First-principles data

Within r2SCAN+rVV10, CdBiSb (C2/m) is found to have a plasma frequency ω_p of 6.68 eV, a Fermi velocity v_F (rms) of 10.8 ×10⁵ m/s, a λ × ρ_0 of 12.9 ×10⁻¹⁶ Ω m², a plasma frequency along the direction where it is lowest of 6.28 eV, a maximum plasma energy ħω_p of 6.97 eV and a ρλ product along the best axis of 11.5 ×10⁻¹⁶ Ω m².